First-principles data

low-cristobalite SiO2 (101) facet terminated by single silanols at 4.9/nm², Hf atom (in Cl2H3HfN2; bonded to 2 N and 2 Cl, and to 2 O of the surface) of the adsorbed product of the step O-HfCl3* + N2H4 → O-HfCl2(NHNH2)* + HCl (earlier: HfCl4 binds at O-H and loses Cl as HCl), coverage 0.61 per nm² by r2SCAN ΔSCF on r2SCAN+rVV10 geometries (remark: not checked against measurements; the product may have lower forms; less sure for a transition metal in a compound) => core-level Hf 4f7/2 binding-energy shift (relative to Hf bonded to 4 Cl in gaseous HfCl4) -1.64 eV, initial-state part of the Hf 4f7/2 shift (relative to Hf bonded to 4 Cl in gaseous HfCl4) -1.04 eV, final-state (screening) part of the Hf 4f7/2 shift (relative to Hf bonded to 4 Cl in gaseous HfCl4) -0.60 eV
aqueous conversion of [Pb(H2PO4)(H2O)4]⁺ (square pyramidal, singlet, ligand bound by 1 phosphoryl O, protonated at phosphoryl O ×2) to [Pb(H2PO4)(H2O)6]⁺ (pentagonal bipyramidal, singlet, ligand bound by 1 phosphoryl O, protonated at phosphoryl O ×2), balanced by liquid water; ligand, in any protonation state: phosphate by ωB97M-V/SMD//B3LYP-D4 with 12 explicit outer waters and a learned potential's vibrations (remark: not checked against measurements; unsure by about 10 kJ/mol) => standard Gibbs energy change at 25 °C 22.0 kJ/mol
non-crystalline InGaZnO4 formed by cooling at 270 kelvin per picosecond, O atom (bonded to 1 Ga and 3 Zn; 3.84 Å from the defect) at interstitial H (charge -1; as H on metal; nearest metals In at 1.8 Å, Zn at 2.0 Å, Zn at 2.5 Å, Ga at 3.2 Å and Zn at 3.2 Å) by LAK on r2SCAN geometries (remark: such values missed their lab check; a learned potential made the glass; usually not the lowest form at this charge; includes a lasting rearrangement of the glass) => quadrupole coupling C_Q of ¹⁷O 2.25 MHz
W (No. 229), randomly distributed O interstitials, 12.0 per 100 lattice sites, atoms at rest, averaged over directions by PBEsol + Kubo-Greenwood (remark: not checked against measurements; spin-orbit coupling, which is left out, would probably raise it; not fully relaxed) => residual resistivity 90.6 μΩ cm, residual resistivity per defect concentration 7.5 μΩ cm per % of sites
P21/c ZrO2 with 3.12% of the cations replaced by Ca, charge-balanced by O vacancies at 1.56% site concentration, clamped to the polar phase's (001) plane at -1% biaxial strain, in its own lowest orientation, one quasi-random Zr31CaO63 cell by r2SCAN+rVV10 => effective coordination number of Ca 5.9, mean bond length of Ca 2.263 Å, effective coordination number of Zr 6.6, mean bond length of Zr 2.129 Å, effective coordination number of O 3.4, mean bond length of O 2.131 Å
gaseous 1-methylcyclopentadiene (MeCpH), C atom (bonded to 3 H and C), isolated molecule by PBEsol ΔSCF on r2SCAN+rVV10 geometries => core-level C 1s binding energy (from the vacuum level, calibrated to one measured line) 290.73 eV, core-level C 1s binding-energy shift (relative to C bonded to 4 H in gaseous CH4) -0.11 eV
a-Si3N4 surface at coverages of 4.3 nm⁻² for NH2 and 4.3 nm⁻² for NH, N atom (bonded to N of the surface) of reacted NF3 (split into N2 (with N from the slab, with no bond to the surface), 2 × F (on Si) and HF (with H from the slab, with no bond to the surface)), coverage 0.86 per nm² by r2SCAN+rVV10 (remark: one small patch, and a learned potential made the glass; the surface is metastable, as it has a lower form; other products may be lower) => bond length N-N (to the surface) 1.09 Å, height above the adsorbate-free surface's top heavy atom 0.8 Å
Ta(CH3)_ads + H_ads -> Ta_ads + CH4_ads on TaSi2(10-12) (Si-terminated) by harmonic transition-state theory on optB88-vdW//rev-vdW-DF2 (remark: the same calculation in rev-vdW-DF2 missed its lab check on barriers; the saddle is only one stage's, and another may be higher; DFT didn't follow the whole path) => log10 of the forward rate constant in s⁻¹ (200 °C, per site at unit coverages) 2.1, log10 of the forward rate constant in s⁻¹ (300 °C, per site at unit coverages) 4.0, log10 of the forward rate constant in s⁻¹ (400 °C, per site at unit coverages) 5.3, log10 of the backward rate constant in s⁻¹ (300 °C, per site at unit coverages) 8.4
Si-H bond cleavage in SiH(GeH3)2-H (SiGe cluster model) by aqueous OH⁻, 3 further explicit waters, etchant at 1 mol/L, associative path by r2SCAN-D4/SMD//B3LYP-D4 (remark: this method missed its lab check; the change with temperature is unreliable) => log10 of the Eyring rate per bond in s⁻¹ (80 °C, 1 mol/L of etchant) 1.3
AlN(10-10) (initially clean) + 6.5 HBr(ads) per nm², removal of one surface atom as AlBr3(g), 0.93 nm² cell by RPBE//r2SCAN+rVV10 (remark: not checked against measurements; an upper bound) => removal energy (at the easiest site found, with any ligands taken from the surface) 2.12 eV
hydroxylated monoclinic ZrO2(-111), with 4.5 bridging OH per nm², reaction O-H* + HfCpCl3 → O-HfCl3* + CpH (HfCpCl3 = trichloro(cyclopentadienyl)hafnium), 1.33 nm² cell, gas at 10 Pa by transition-state theory on rev-vdW-DF2//r2SCAN+rVV10 (remark: this method missed its lab check on sticking probabilities; a higher saddle may lie on the way; includes a rearrangement of the surface) => log10 of the net rate per site in s⁻¹, ignoring competing reactions (150 °C) 3.3, log10 of the net rate per site in s⁻¹, ignoring competing reactions (250 °C) 4.1, log10 of the net rate per site in s⁻¹, ignoring competing reactions (350 °C) 4.1, log10 of the net rate per site in s⁻¹, ignoring competing reactions (450 °C) 4.0
second intermediate in the aqueous cleavage of the Si-Si bond of SiF3-Si(SiH3)3 (a cluster model of silicon) by OH⁻, 3 further explicit waters, etchant at 1 mol/L, associative path; at this point: with the bond broken and a new group on the center by B3LYP-D4/C-PCM => Si-Si distance (bond to the leaving group) 4.782 Å, Si-O distance (new bond) 1.576 Å, angle between the new bond and the bond to the leaving group 63 degrees